First-principles data

- CaPt4In2Sn (space group R-3m): PET-OMat-S (machine-learned potential) (remark: doubtful: it relaxed to a cell whose proportions differ from the given one's by over 8%) bulk modulus 79 GPa
- monoclinic Mo2WNi3AlGe2 (space group No. 6): r²SCAN+rVV10 calculated band gap 0.00 eV
- monoclinic C3H6N6O5 (space group No. 14), pressure: 3 GPa: r²SCAN+D3(BJ) longest distance from N to its first shell of neighbours 1.382 Å, change in volume -10.25 %
- TlNO2 (space group P3121), +1.2% biaxial strain in the (0001) plane: optB88-vdW electron effective mass 1.17 m_e
- Mn16SiGe (space group C2/m): HSE06 volume 10.5 Å³/atom
- tetragonal Pb2Mg2SSe3 (space group No. 99), pressure: 6 GPa: HSE06 lattice constant a 4.017 Å, lattice constant c 11.15 Å, density 6.755 g/cm³, mean distance to the nearest neighbour 2.628 Å, shortest distance from S to its first shell of neighbours 2.499 Å, longest distance from S to its first shell of neighbours 2.499 Å
- tetragonal YAlO2S (space group No. 99), biaxial ε∥ = -1.2%, (001) plane: PBE0 calculated band gap 5.45 eV
- rhombohedral IrBO3 (space group No. 167): RS-DDH onset of strong absorption (10 per μm) 3.353 eV, reflectance at 589 nm 16.97 %, refractive index at 589 nm 2.401, extinction coefficient at 589 nm 0.000, refractive index at 193 nm 2.191, extinction coefficient at 193 nm 0.131